DFT results

r2SCAN with HSE06's opening predicts that amorphous SiO2/largely crystalline HfO2 with an oxide layer of 75% Lu and 25% Zr (remark: a learned potential made the glass) has a theoretical slab band gap of 4.926 eV.

r2SCAN+rVV10 with HSE06 band edges predicts that Sr-terminated SrHfO3(101) (orthorhombic perovskite structure) with a Sn(100) overlayer has a Φ_Bn of 2.39 eV.

r2SCAN+rVV10 with HSE06 band edges gives the t-HfO2(100)/ScPtSb(110) interface a valence band discontinuity ΔE_v (positive if higher in the film) of -4.96 eV and a conduction band discontinuity ΔE_c (positive if higher in the film) of 0.57 eV.

r2SCAN+rVV10 gives Y-terminated YB2(0001) (aluminium diboride structure) with a Sr(111) overlayer an ideal work of separation of 1.25 J/m², a work of adhesion (capped at twice the metal surface energy) of 0.86 J/m², a θ_c of 0 deg and a separation between the metal and substrate slabs of 3.51 Å.

r2SCAN+rVV10 with HSE06 band edges gives the MoO3(100)/cubic LaAlO3(110) interface a valence band discontinuity ΔE_v (positive if higher in the film) of -1.74 eV and a conduction band discontinuity ΔE_c (positive if higher in the film) of -3.41 eV.

r2SCAN+rVV10 gives Ta-terminated TaN(10−12) (tungsten carbide structure) with a Sb(0001) overlayer an ideal work of separation of 2.23 J/m², a θ_c of 0 deg and a separation between the metal and substrate slabs of 1.89 Å.

r2SCAN+rVV10 with HSE06 band edges gives Y3GaO6(110) contacted by hexagonal C(0001) (remark: this method failed a lab check: a barrier's change between two metals on one substrate) a Φ_Bn of 3.89 eV and a Φ_Bp of 1.54 eV.

r²SCAN gives Ge(001)/NiGe(212) heterointerface with As atoms occupying Ge sites (0.78 x 10^14 cm^-2) (remark: the contact is strongly strained; the reference site may not be converged; an idealized interface; this method failed its lab check) an E_seg (from bulk Ge) of -0.82 eV and an interface segregation energy with respect to a bulk-like site in NiGe of -0.25 eV.